Computed values

ωB97X-D3(BJ) gives the gas-phase reaction Hf(MeCp)2(CH3)2 + HOSiH2OSiH2OH → Hf(OSiH2OSiH2OH)(MeCp)(CH3)2 + MeCpH (second reactant: a molecular model of a pair of neighbouring silanols; surface modeled: silica; MeCpH: 1-methylcyclopentadiene) (remark: the new group bends back onto the metal, which a surface may not allow) a new Hf–O bond length in the first product of 2.00 Å, a Mayer bond order of the first product's new hafnium–oxygen bond of 0.87, a new H–O bond length in the first product of 0.97 Å, a Mayer bond order of the first product's new hydrogen–oxygen bond of 0.89 and a charge on Hf in the first product from Hirshfeld population analysis of 0.64 e.